First-principles data

BaSrIr<sub>2</sub>Si<sub>2</sub> in P4mm, tetragonal
functional: r2SCAN+rVV10
calculated band gap: 0.00 eV

LaTa<sub>7</sub>O<sub>19</sub> in P-6c2, hexagonal
functional: HSE
calculated E<sub>g</sub>^dir: 4.72 eV
bandgap calculated with spin–orbit coupling (SOC): 4.59 eV
calculated minimum direct band gap with spin-orbit coupling: 4.63 eV

PtZnSn in F-43m, cubic
functional: r²SCAN
bulk modulus B: 122 GPa

KLaVS4 in P-1
functional: r2SCAN+rVV10
atomic volume: 26.0 Å^3/atom